Calculated properties

formula & space group & theory & result \\
\hline
Sc6Ni2Zn & Immm, #71 & r²SCAN & magnetic moment 0.00 μB/atom \\
Ba(NO3)Cl & Pnma, #62 & r²SCAN & gap slope with pressure -34.7 meV/GPa; theoretical gap slope with log volume 1.23 eV; theoretical least direct gap slope with log volume 1.23 eV; hydrostatic bulk modulus 35.4 GPa \\